Calculated properties

HSE06 hybrid DFT run on oxygen interstitial in low-density a-InGaZnO4 with a density of 5.53 g cm⁻³, at a site where it rests at charge 0 as a peroxide ion, with O bonded to Zn at 1.89 Å, In at 2.10 Å, and O bonded to Ga at 1.88 Å, Zn at 2.13 Å, Fermi level at the conduction band minimum, against ½O2 (remark: a learned potential made the glass; not checked against measurements, and a related check on crystals missed; a single hole may be bound too weakly; one site in one model) finished: energy of formation for charge state -1 = 0.21 eV
HSE06 on r2SCAN geometries run on Te-doped GaAlAs2 (P-4m2, 1.4×10²¹ cm⁻³, 6.25% of As sites substituted), ordered alloy, neutral dopants in a periodic supercell, undoped r2SCAN lattice parameters, without SOC (remark: not checked against measurements; the sampled k-points may miss some valleys) finished: εF − εc for the undoped host with a jellium background at matched electron concentration = 0.505 eV
optB88-vdW//rev-vdW-DF2 run on surface reaction Rh(CH2CHCH2)(CO)_ads → Rh(CH2CHCH2)_ads + CO_ads over Rh(100) (remark: this method puts whole depositions too far uphill) finished: reaction energy E_rxn, non-interacting separate adsorbates = -0.07 eV
HSE06 on r2SCAN geometries run on amorphous In-Ga-Zn oxide (In:Ga:Zn = 1:4:1), O atom (bonded to 3 In and 1 Ga at 2.03 to 2.23 Å), defect-free, quenched sample 7 (remark: such values missed their lab check; a learned potential made the glass) finished: electric quadrupole coupling constant C_Q of the O-17 nucleus = 2.52 MHz
transition-state theory on ωB97M(2)//PBE0-D3(BJ) run on gas-phase reaction AlMeCl2 + HF → AlFCl2 + CH4 (remark: not checked against measurements; the reactants first form a complex; the barrier from the reactants' complex may be much higher) finished: common logarithm of the pseudo-unimolecular rate constant in s⁻¹ at 200 °C with the co-reactant at 100 Pa = 3.4, common logarithm of the pseudo-unimolecular rate constant in s⁻¹ at 300 °C with the co-reactant at 100 Pa = 3.2, common logarithm of the pseudo-unimolecular rate constant in s⁻¹ at 400 °C with the co-reactant at 100 Pa = 3.1
HSE06 on r2SCAN geometries run on In-Ga-O in the amorphous phase (In:Ga at. ratio 1:2), O atom (bonded to 2 In and 1 Ga at 1.85 to 2.09 Å), quenched structure 7, no defects (remark: such values missed their lab check; a learned potential made the glass) finished: electric quadrupole coupling constant C_Q of the O-17 nucleus = 5.24 MHz
DD-r2SCAN run on ZB GaAs, gallium-site bismuth (BiGa), spin magnetic moments of 0 and 1 μB in charge states +2 and +1, respectively (remark: such values missed their lab check) finished: relaxation energy in charge state +2, from the equilibrium geometry of charge state +1 = 0.12 eV, Huang–Rhys factor in charge state +2, starting from the geometry of charge state +1 = 5.8, ħω_eff, charge state q = +2, along the +2/+1 configuration coordinate = 20 meV, relaxation energy in charge state +1, from the equilibrium geometry of charge state +2 = 0.13 eV, Huang–Rhys factor in charge state +1, starting from the geometry of charge state +2 = 6.0, ħω_eff, charge state q = +1, along the +2/+1 configuration coordinate = 21 meV
HSE06-D3(BJ)//r2SCAN+rVV10 run on α-cristobalite SiO2(101) surface with 4.9 single silanol groups/nm², reaction O-H* + Si(OEt)4 + H2O → O-Si(OEt)3* + EtOH + H2O (first ligand exchange), 1.63 nm² surface cell finished: E_LUMO − E_vac of the slab after reaction, with any gaseous byproduct removed = -0.79 eV
binary-encounter-Bethe (BEB) theory on G0W0 levels//ωB97X-D3(BJ) run on gaseous SiF2(NH3), name: amminedifluorosilicon (remark: this method missed its lab check) finished: maximum total EI cross section = 8.54 Å²
HSE06 hybrid DFT run on Ga-Zn-O in the amorphous phase (Ga:Zn at. ratio 1:1), O vacancy holding one H (charge 0; as H on metal; the missing O was bonded to 1 Ga and 3 Zn; nearest metals Zn at 1.8 Å, Zn at 1.9 Å, Ga at 1.9 Å, Ga at 2.9 Å and Zn at 3.0 Å) (remark: not checked against measurements; a learned potential made the glass; it may ionize in a larger cell) finished: energy relative to the average of the two neighboring charge states (positive if this form is never stable) = 0.94 eV
r2SCAN+rVV10//rev-vdW-DF2 run on the reaction CH3CH(CH3)OH* → CH3C(CH3)OH* + H* on Mo(110) precovered with 2.3 (EtCp) per nm², 1.75 nm² cell (remark: the same calculation in rev-vdW-DF2 missed its lab check on clean surfaces' barriers) finished: ETS − EIS, with the adsorbed reactant as initial state = 1.35 eV, TS energy vs. gas-phase reactant = 0.58 eV
optB88-vdW//rev-vdW-DF2 run on the reaction SiHI3* → SiI3* + H* on Mo/Si-terminated tetragonal MoSi2(110) (remark: not checked against measurements) finished: reaction energy E_rxn, non-interacting separate adsorbates = -0.04 eV